First-principles data

WCl2 on tetragonal WSi2(112) with Si termination | rev-vdW-DF2 (remark: this method missed its lab check) | formation energy relative to W(s), HCl(g) and H2(g): -2.20 eV